Task: estimate the B3LYP-D4/C-PCM result for INT1 for F⁻-mediated Si–Ge bond cleavage in Si(GeH3)(OH)2–GeH3 (SiGe cluster model) in water (2 further explicit waters, etchant at 1 mol/L, associative path; at this point: adduct).
Answer: distance between the central Si and the leaving Ge 2.423 Å, Si–F bond distance (new bond) 1.765 Å and angle between the newly formed bond and the leaving-group bond 87 degrees